Calculated properties

Within r2SCAN+U, CrO8P2Tl in R-3 is found to have a calculated electronic band gap E_g with SOC included of 0.00 eV.
MnAuSe2 in R-3m was studied in DFT (r2SCAN), where its calculated electronic band gap E_g with SOC included equals 0.00 eV.
Cu15Nb2Se20V3 in P-42m was studied in hybrid DFT (HSE06), where its calculated electronic band gap E_g with SOC included equals 1.76 eV.
Within DFT (r2SCAN), Ca2IrPdAl4 in Amm2 is found to have a calculated electronic band gap E_g with SOC included of 0.00 eV.
O12RaSr3Zr4 in Amm2 was studied in DFT (r2SCAN), where its calculated electronic band gap E_g with SOC included equals 4.07 eV.
Al3Ga2Hf2 in C2/m was studied in DFT (r2SCAN), where its calculated electronic band gap E_g with SOC included equals 0.00 eV.
Ag5Ga2Sn2 in P-1 was studied in DFT (r2SCAN), where its calculated electronic band gap E_g with SOC included equals 0.00 eV.
Au2BiSbSr in P21/m was studied in hybrid DFT (HSE06), where its calculated electronic band gap E_g with SOC included equals 0.00 eV.
RbRa2IrO6 in P21/c was studied in DFT (r2SCAN), where its calculated electronic band gap E_g with SOC included equals 0.00 eV.
Within DFT (r2SCAN), Au3CoLa4 in P4/mmm is found to have a calculated electronic band gap E_g with SOC included of 0.00 eV.
Within DFT (r2SCAN), Ba2PdPt3Ga4 in P-4m2 is found to have a calculated electronic band gap E_g with SOC included of 0.00 eV.
Eu2Pt7 in P63/mmc was studied in DFT (r2SCAN), where its calculated electronic band gap E_g with SOC included equals 0.00 eV.
Au5BaSn2 in Immm was studied in DFT (r2SCAN), where its calculated electronic band gap E_g with SOC included equals 0.00 eV.
InSbTe2 in P4/mmm was studied in hybrid DFT (HSE06), where its calculated electronic band gap E_g with SOC included equals 0.00 eV.
Within DFT (r2SCAN), Co3InSn5 in P6/mmm is found to have a calculated electronic band gap E_g with SOC included of 0.00 eV.
BiP in C2/m was studied in hybrid DFT (HSE06), where its calculated electronic band gap E_g with SOC included equals 0.00 eV.
Within DFT (r2SCAN), U2Fe12P7 in P-6 is found to have a calculated electronic band gap E_g with SOC included of 0.00 eV.
SrPtAsO6 in P312 was studied in DFT (r2SCAN), where its calculated electronic band gap E_g with SOC included equals 0.00 eV.
Within DFT (r2SCAN), Ag2Sc3Sn in Cmmm is found to have a calculated electronic band gap E_g with SOC included of 0.00 eV.
Within DFT (r2SCAN), Y2Pd3PtAl2 in P3m1 is found to have a calculated electronic band gap E_g with SOC included of 0.00 eV.
AlPt6Zn8 in R-3 was studied in DFT (r2SCAN), where its calculated electronic band gap E_g with SOC included equals 0.00 eV.
In4PtY in Cmcm was studied in DFT (r2SCAN), where its calculated electronic band gap E_g with SOC included equals 0.00 eV.
Within hybrid DFT (HSE06), Se5Sn5Te in C2/m is found to have a calculated electronic band gap E_g with SOC included of 0.00 eV.
Within DFT (r2SCAN), Y6SbS5 in C2/m is found to have a calculated electronic band gap E_g with SOC included of 0.00 eV.
Hf5Si6Ti5 in Amm2 was studied in DFT (r2SCAN), where its calculated electronic band gap E_g with SOC included equals 0.00 eV.
Ba2FeCmO6 in Fm-3m was studied in r2SCAN+U, where its calculated electronic band gap E_g with SOC included equals 0.00 eV.
PdSb2Zr in P4/nmm was studied in hybrid DFT (HSE06), where its calculated electronic band gap E_g with SOC included equals 0.00 eV.
Cs3CaNp2O9 in P-3m1 was studied in DFT (r2SCAN), where its calculated electronic band gap E_g with SOC included equals 0.00 eV.
AgAuMg2 in P4/mmm was studied in DFT (r2SCAN), where its calculated electronic band gap E_g with SOC included equals 0.00 eV.
vacancy-ordered double perovskite CrCs2I6 in Fm-3m was studied in r2SCAN+U+rVV10, where its calculated electronic band gap E_g with SOC included equals 0.00 eV.
Within DFT (r2SCAN), Pt2RhW in Pmmn is found to have a calculated electronic band gap E_g with SOC included of 0.00 eV.
Ca3P4Pt2 in C2/m was studied in DFT (r2SCAN), where its calculated electronic band gap E_g with SOC included equals 0.00 eV.